{"compound": "CS2", "space_group": "Cmce", "system": "at 3 GPa", "method": "HSE06+BSE", "lowest direct exciton binding energy [eV]": 1.256}